Computed values

an O vacancy in amorphous Ga2O3 | HSE06 (relaxed in HSE06) (remark: a learned potential made the glass; not checked against measurements) | inter-sample standard deviation of the long-range activation barrier for migration from the deepest site, charge state +2: 0.25 eV
NiAl (nickel monoaluminide) (Pm3̄m), freestanding 1.07-nm-thick (111)-oriented thin film, 13 atomic planes thick, aluminum outermost on each side | DFT (r2SCAN) | relaxed interlayer distance between layers 1 and 2 from the top: 0.820 Å | relaxed interlayer distance between layers 2 and 3 from the top: 0.666 Å | relaxed interlayer distance between layers 3 and 4 from the top: 0.937 Å